r2SCAN+rVV10 run on (20-1) S2Se3Sn4 surface (C2/m), terminated by a half layer of Sn over S and, on the other side, terminated by a half layer of Sn over Se finished: mean surface energy = 0.30 J/m², mean tensile surface stress averaged over directions = 0.7 N/m
r2SCAN meta-GGA run on TaNiGa (F-43m), (100) surface, ending in Ni over TaGa and, on the other side, ending in TaGa over Ni finished: mean surface energy = 2.65 J/m², mean tensile surface stress averaged over directions = 2.6 N/m